{"compound": "Zr2Ni3AuAl2", "space_group": "P3m1", "system": "197Au Mössbauer spectroscopy", "method": "r²SCAN", "quadrupole splitting ΔEQ of Au [mm/s]": -1.32, "zz component of the Au electric-field-gradient tensor in its principal axis system [×10²¹ V/m²]": -12.4, "η of the EFG at Au": 0.00}